formula, system, method, remark, result
bare Ni(111), "surface Ni atom (bonded to H and 9 Ni, and to S of the adsorbate; 0.1 Å above the adsorbate-free surface's top heavy atom) beside reacted EtSH (split into C2H5S (on Ni) and H (on Ni)), coverage 1.20 per nm²", r²SCAN ΔSCF on r²SCAN+rVV10 geometries, "its lab check passed, but had no case like this; other products may be lower; about the mean of a spin-split line", XPS chemical shift of Ni 2p3/2 from the substrate component 0.25 eV; initial-state contribution to the Ni 2p3/2 core-level shift relative to the substrate peak -0.20 eV; final-state contribution to the Ni 2p3/2 core-level shift relative to the substrate peak 0.45 eV
clean NiSi(010) surface (indexed in Pnma with b as the shortest axis), "surface Ni atom (bonded to 4 Si, and to Cl of the adsorbate; 0.2 Å above the adsorbate-free surface's top heavy atom) beside intact adsorbed GaCl3, 0.89 nm⁻² coverage", RPBE ΔSCF on r²SCAN+rVV10 geometries, "its lab check passed, but had no case like this; the thin slab distorts; the surface is metastable, as it has a lower form; partly dissociated, with a bond stretched by over 18%; at best metastable, as a reacted form is lower", XPS chemical shift of Ni 2p3/2 from the substrate component -0.81 eV